First-principles data

Rh3BSn (space group I4/mcm)
functional: DFT (r2SCAN)
density of states within about 0.4 eV of the Fermi level: 0.454 states/eV per atom

UNi4Zn (space group F-43m), Cu substituting for Zn, 1 in 4
functional: DFT (r2SCAN)
density of states within about 0.4 eV of the Fermi level: 1.165 states/eV per atom